First-principles data

Within r²SCAN, BaHfSi3O9 (No. 188) is found to have an electronic part of the relative permittivity at the r²SCAN level of 2.82.